Computed values

Calculations on BaSrS2O8 (space group P-3m1) with hybrid DFT (HSE06) yield a computed width of the largest electronic gap close to E_F of 6.800 eV and a computed energy of the lowest unoccupied state relative to the highest occupied state of 6.800 eV.
Calculations on Mn8Os2SiGe (space group C2/m) with DFT (r2SCAN) yield a mean atomic volume of 13.7 Å3/atom.
With TASK, we obtain for a sheet of FeMoO4Cl (space group P4/nmm) (1 layer) (remark: not the ground state) a largest local spin magnetic moment μ_spin of 4.165 μB.
With LAK, we obtain for a Hg_Cd[0] center (site 2 of 2) in Cd2HgS3 (space group P3m1) (24-atom host supercell, chemical potentials taken from the elemental phases) (remark: doubtful: it includes the strain energy of another functional's geometry) a defect formation energy of 1.80 eV.
Calculations on a Te_S center (next to 1 Ta and 2 V) in Ta2WVS8 (space group Pmm2) (1-in-16 replacement) with v2-sregTM yield a DOS within ~0.4 eV of E_F of 0.393 states/eV per atom, a spin polarisation of the electronic states near the Fermi level of -7.34 %, a total magnetization of the cell of 3.497 μB and a largest local spin magnetic moment μ_spin of 1.134 μB.
Calculations on ZrW2MoN2 (space group P4mm) with DFT-PBEsol yield a second-order elastic constant C33 of 280.4 GPa, a second-order elastic constant C44 of 92.83 GPa and a Poisson's ratio ν_H in the Hill approximation of 0.346.
With DFT (r2SCAN), we obtain for Ba2CaCdTi2Se8 (space group Pm) a mean atomic volume of 29.1 Å3/atom.
With r2SCAN+rVV10, we obtain for a (100) slab of NdRu2Ge2 (space group I4/mmm) (4.2 Å thin film) (remark: doubtful: it includes the strain energy of another functional's geometry) a surface energy σ of 2.10 J m-2.